Computed values

Formula & Symmetry & Case & Functional & Remark & Result \\
\hline
Hf$_{2}$PtNiSi$_{2}$ & #160 & fixed Ti$_{2}$PtNiSi$_{2}$ cell & PET-OMat-S (machine-learned potential) & - & C$_{44}$ 102.5 GPa; VRH Poisson's ratio 0.322; polycrystalline longitudinal sound velocity 5.644 km s⁻¹; isotropic aggregate V$_{S}$ 2.891 km s⁻¹; Debye temperature (elastic) 384.1 K \\
ZrNi$_{2}$Si$_{2}$ & #139 & under biaxial strain of +2% in the (100) plane, other dimensions fixed & r2SCAN & - & density of states within about 0.2 eV of the Fermi energy 0.577 states/eV per atom; strain energy per atom 14.02 meV atom⁻¹; avg. in-plane stress (+ = tension) 7.866 GPa \\
ZrTa$_{2}$SiC$_{4}$ & #156 & - & PBEsol & without LO-TO splitting & maximum zone-center phonon frequency (no LO-TO splitting) 700 cm⁻¹ \\
MoFe$_{4}$Au & #216 & (001)-plane biaxial strain: +1% & MACE-MPA-0 (machine-learned potential) & - & average volume per atom 12.9 A^3/atom \\